Computed values

With DFT-PBEsol, we obtain for Sr6As3P [Cm] a v_L (polycrystal) of 3.774 km s⁻¹, a polycrystalline transverse sound velocity of 2.042 km s⁻¹ and a Debye temperature derived from elastic moduli of 215.8 K.

Calculations on Na2YScSe2S2 [P2/m] with DFT-PBEsol yield a v_L (polycrystal) of 4.846 km s⁻¹, a polycrystalline transverse sound velocity of 2.859 km s⁻¹ and a Debye temperature derived from elastic moduli of 334.9 K.